Calculated properties

At the WC level, the (11-20) surface of Sn2SbCl (space group R-3m) (9.0 Å film) (remark: doubtful: the gap is so narrow that the bands may be crossed or inverted) shows a computed VBM–CBM gap of 0.12 eV. At the GGA-PBE level, the (100) surface of HfO2 (space group P42/nmc) (9.0 Å film) shows a computed smallest valence-to-conduction band gap at the same k-point of 3.254 eV. In experiments on bulk HfO2 (phase not stated), the smallest direct gap is 5.9 eV. According to DFT-LDA, the (010) surface of CdZn2SSe2 (space group Cm) (8.1 Å film) (remark: doubtful: it includes the strain energy of another functional's geometry) has a γ_surf of 0.47 J/m^2. According to GGA-PBEsol, a film, in (111) orientation, of intermetallic PtSn2 (about 11 Å thick, with Ru for the outermost Sn) has an E_vac − E_F of 5.14 eV. At the r2SCAN meta-GGA level, the neutral V_Sr defect in strontium palladium oxide SrPd3O4 (space group No. 223) (32-atom cell) shows a density of states N(E) averaged over approximately E_F ± 0.4 eV of 0.384 states/eV per atom. At the r2SCAN+rVV10 level, NaBiH6 (space group R-3) shows a density of states N(E) averaged over approximately E_F ± 0.4 eV of 0.051 states/eV per atom. According to HSE06 hybrid DFT, a film, in (100) orientation, of ordered Zr0.5Ti0.5Si (about 8 Å thick (on the ordered crystal's own axes), with Ta for the outermost Ti) has a computed VBM–CBM gap of 0.00 eV. According to r2SCAN meta-GGA, the BeSTeZn (11-20) surface (space group No. 160) (7.8 Å film) has an electron affinity of 3.22 eV.